Calculated properties

1. Zn2GaAl3O8 (space group Cm): PBEsol electron effective mass 0.30 mₑ
2. 27R-SiC (space group R3m, rhombohedral): PBEsol electron effective mass 0.39 mₑ; vs lab value: SiC (α, P63mc): electron mass 0.6 m_e (averaged effective mass)
3. Bi2MnSe2Te2, 2D sheet: r2SCAN electron effective mass 0.13 mₑ
4. YAl3O6 (space group C2/m): LDA electron effective mass 0.39 mₑ
5. rhombohedral lead zinc sulfide PbZnS2 (space group R3m, rhombohedral): PBEsol electron effective mass 0.47 mₑ
6. orthorhombic sodium silver sulfide Na3AgS2 (space group Ibam, orthorhombic), biaxial ε∥ = +0.5%, (001) plane: PBEsol electron effective mass 0.38 mₑ
7. ceria (CeO2): PBEsol (remark: doubtful) electron effective mass 3.15 mₑ
8. trigonal Ga3InSe3S (space group P3m1, trigonal): PBE+D3(BJ) electron effective mass 0.12 mₑ
9. hexagonal sodium niobium sulfide NaNbS2 (space group P63/mmc, hexagonal): PBE electron effective mass 0.59 mₑ
10. monoclinic gallium aluminum nitride Ga6AlN7 (space group C2/m, monoclinic): r2SCAN (remark: doubtful) electron effective mass 0.27 mₑ
11. La2YAl3O9 (space group Cmmm), +1.6% biaxial strain in the (001) plane: optB88-vdW electron effective mass 0.52 mₑ
12. AgCs2SbBr6 double perovskite (space group Fm-3m, cubic): r2SCAN electron effective mass 0.28 mₑ
13. monoclinic Pb8S2Se5Te (space group Pm, monoclinic): PBE (remark: doubtful) electron effective mass 0.14 mₑ
14. Dion–Jacobson layered perovskite Nb2LaCsO7, -2% [100] uniaxial strain: PBE electron effective mass 0.52 mₑ
15. rhombohedral silver tantalum niobium oxide Ag2TaNbO6 (space group R3, rhombohedral): PBE electron effective mass 0.85 mₑ
16. trigonal Be3Cd3S5Se (space group P3m1, trigonal), [0001] axis strained by +2%, remaining dimensions unchanged: GLLB-SC electron effective mass 0.28 mₑ